First-principles data

Formula	Space group	Case	Theory	Remark	Result
Hg₂Cd₄STe₅	P3m1	(0001) in-plane biaxial strain of +1%	Stillinger-Weber (force field)	-	elastic strain energy 1.694 meV/atom; mean in-plane stress σ_∥ (positive = tensile) 0.833 GPa
Sn7Ge6PbSi2	Pm	-	optB88-vdW	doubtful: it includes the strain energy of another functional's geometry	alloy formation enthalpy from the Pm parent compounds Sn₇Ge₆Si₃ and Sn₇Ge₆Pb₃ 17.79 meV/atom
Ga2AlPAs2	I-4m2	+0.8% biaxial strain in the (001) plane	PET-OMAD-S (machine-learned potential)	-	average lattice thermal conductivity at 300 K 31.30 W/mK; 300 K lattice thermal conductivity (LTC) transverse to the c axis 35.04 W/mK; mean κ_lat of the monoisotopic crystal at T = 300 K 31.91 W/mK
CuNiRuTa	I4̄m2	-	HSE06	-	calculated electronic band gap 0.0 eV